Calculations on the neutral Zn vacancy (V(Zn)) in cubic Ti-Nb-Zn compound TiNbZn₄ [F4̄3m, No. 216] (24 atoms per supercell, pure elements as reference) with PET-MAD-S 1.6 (machine-learned potential) yield a ΔEf of 1.77 eV. Calculations on tetragonal BaLaSb (barium lanthanum antimonide) [I4/mmm, No. 139] with WC yield an electronic density of states near the Fermi level (within about 0.4 eV) of 1.144 states/eV per atom. With HSE06 hybrid DFT, we obtain for a (110) film of Pb3SnSe4 (about 12 Å thick ({100} on the underlying cubic axes)) a computed energy band gap of 1.15 eV. Calculations on monoclinic LaYMo₂N₆ (lanthanum yttrium molybdenum nitride) [Pm, No. 6] with r2SCAN0 (remark: doubtful: it includes the strain energy of another functional's geometry) yield a mixing energy relative to YMoN₃ and LaMoN₃ in the P21/m structure of 18.58 meV atom⁻¹. Calculations on S at the Te position (S(Te)) in tetragonal Cu₂CdSnTe₄ (copper cadmium tin telluride) [I4̄2m, No. 121] (6.25% S doping) with revPBE0 yield a computed ε(lowest unoccupied) − ε(highest occupied) of 1.283 eV. With DFT-LDA, we obtain for a (100) slab of monoclinic PbSnO₃ (lead tin oxide) [C2/m, No. 12] (slab thickness = 6.3 Å) an electron affinity χ of 4.44 eV. With DFT (PBEsol), we obtain for a film, in (010) orientation, of Ba-Zn-In compound Ba₅ZnIn₂ (thickness ≈ 7 Å, indices referred to the ordered cell, La substituted for the outermost Ba) an avg. NN distance rNN of 3.268 Å, a thickness t measured between outermost atomic centres of 5.354 Å and a first-neighbor distance from a substitutional site to the film's host atoms of 3.056 Å. Calculations on the (110) surface of Ca3Pd2Au [P4/mmm] (7.4 Å film) with HSE12 yield a vacuum work function of 3.15 eV.